Simulation summary

Formula  System  Method  Remark  Core-level C 1s binding-energy shift (relative to C bonded to H and 2 C in gaseous benzaldehyde, 1.38 and 1.40 Å from its heavy neighbours) [eV]
amorphous SiO2 with a surface Si-CH3 density of 4.1 nm⁻²  C atom (in a molecule with no bond to the surface; bonded to H and 2 C; one of 5 alike) of intact adsorbed benzaldehyde, θ = 0.69 nm⁻²  PBEsol ΔSCF on r2SCAN+rVV10 geometries  not checked against measurements; one small patch, and a learned potential made the glass; at best metastable, as a reacted form is lower  -1.02